DFT results

1. Ti₂GdTlO₆ in No. 26: r2SCAN rigidity modulus 48 GPa, Young modulus 129 GPa
2. TiMg₄N₄ in No. 2: r2SCAN DOS effective mass of electrons m_de 0.52 m_e, DOS effective mass m_d* for holes 4.94 m_e, minimum energy separation to the next conduction band for states near the CBM 0.71 eV, electron effective mass in the lightest direction 0.36 m_e, effective electron mass m_n* in the direction of largest mass 0.94 m_e, splitting between the spin-up and spin-down conduction band minima 0.00 eV
3. HfTeS in No. 12: r2SCAN ρ_calc 6.52 g cm⁻³, E_hull (compound itself excluded from the hull) 1 meV atom⁻¹
4. Ta₂ZnO₆ in No. 44: r2SCANh calculated smallest direct band-gap energy E_g,dir 4.33 eV, ρ_calc 8.06 g cm⁻³ [experimental value: Ta2ZnO6 (Pbcn): band gap = 4.36 eV]